Task: estimate the transition-state theory on rev-vdW-DF2//r2SCAN+rVV10 result for tris(cyclopentadienyl)lanthanum adsorbed on a full inhibitor layer of aniline (bound by aniline + OH* → C6H6N* + H2O; 4.2 per nm²), less one molecule per cell, on a-HfO2 (6.7 OH/nm²) (in-plane cell area 1.19 nm²) (remark: not checked against measurements; one patch of a glass that a learned potential made; with estimated vibrations).
Answer: Arrhenius activation energy of molecular desorption (250 °C) 0.89 eV, log10 of the rate constant of molecular desorption in s⁻¹ (150 °C) 9.2, log10 of the rate constant of molecular desorption in s⁻¹ (250 °C) 11.2 and log10 of the rate constant of molecular desorption in s⁻¹ (350 °C) 12.6

Task: estimate the transition-state theory on optB88-vdW//r2SCAN+rVV10 result for the reaction Si-H* + Hf(MeCp)2Me(OMe) → Si-OMe* + HfH(MeCp)2Me (Hf(MeCp)2Me(OMe) = methoxo(methyl)bis(methylcyclopentadienyl)hafnium) on α-cristobalite SiO2(101) with 4.9 Si-H per nm² (1.63 nm² cell, gas at 10 Pa) (remark: r2SCAN+rVV10 missed its lab check on sticking probabilities; a lower path may exist).
Answer: log10 of the net rate per site in s⁻¹, ignoring competing reactions (150 °C) -9.9, log10 of the net rate per site in s⁻¹, ignoring competing reactions (250 °C) -8.9, log10 of the net rate per site in s⁻¹, ignoring competing reactions (350 °C) -8.1 and log10 of the net rate per site in s⁻¹, ignoring competing reactions (450 °C) -7.6

Q: What does r2SCAN+rVV10 give for the reaction [C3H4F3S]* + MoCl5 → Cl* + [C3H4F3S]MoCl4 at a full inhibitor layer of CF3C2H4SH (bound by CF3C2H4SH → C3H4SF3* + ½ H2; 6.1 per nm²) on W (110), bare (in-plane cell area 1.48 nm²) (remark: not checked against measurements; the top may be a constrained point on the way into the layer)?
A: The transition-state energy (relative to the separated reactants) is 4.82 eV.

Q: What does transition-state theory on optB88-vdW//r2SCAN+rVV10 give for dicarbonyl(cyclopentadienyl)(ethyl)ruthenium adsorbed on a full inhibitor layer of acetic acid (bound by AcOH → C2H3O2* + ½ H2; 5.6 per nm²) on bare TiN(100) (1.78 nm² cell, gas at 10 Pa) (remark: not checked against measurements; with estimated vibrations)?
A: The log10 of the equilibrium fractional coverage by the intact molecule, ignoring reactions (250 °C) is -9.2.

Q: What does r2SCAN+rVV10 give for the reaction HfCp(NMe2)3 → Hf(C5H5)(NMe2)2* + NMe2* (HfCp(NMe2)3 = (cyclopentadienyl)tris(dimethylamido)hafnium) at a full inhibitor layer of butyl(dimethylamino)dimethylsilane (bound by SiMe2(nBu)(NMe2) → SiC8H20N* + ½ H2; 1.9 per nm²) on Ru (0001), bare (in-plane cell area 1.57 nm²) (remark: not checked against measurements; the inhibitors move aside, over an unknown barrier)?
A: The transition-state energy (relative to the separated reactants) is 1.96 eV, the activation barrier (from the adsorbed state) is 2.74 eV and the shift of the transition-state energy by the inhibitor (inhibited less uninhibited surface, each at its best site) is 4.45 eV.